Calculated properties

According to r²SCAN+rVV10, a wurtzite Al0.67Sc0.33N(0001) thin-film capacitor with its top and bottom Mo(110) electrodes shorted together (8 cation planes thick, ordered alloy with zigzag chains of the rarer cation, bcc Mo strained to fit the film, single domain, with Si in place of all the outermost cations at its top interface, polarized toward the top interface, at the interface that the polarization points away from) (remark: not checked against measurements) has an interfacial Sc–Mo contact density (Sc in the film, Mo in the electrode) of 14.5 per nm², a minimum d(Sc–Mo) across the interface (film Sc, electrode Mo) of 2.75 Å and a mean contact distance between the film's scandium and the electrode's molybdenum atoms of 3.24 Å.